Computed values

O vacancy with added N near the interface of nitrided SiO2 on the polar faces of 4H-SiC, 0.9 Å into the amorphous SiO2 from interface 1, the Si face, (0001), of 4H-SiC against nitrided SiO2; DFT (r2SCAN) (remark: one site in one model; the same calculation in HSE06 missed its lab check); transition level above valence band of 4H-SiC (0/-1): 0.95 eV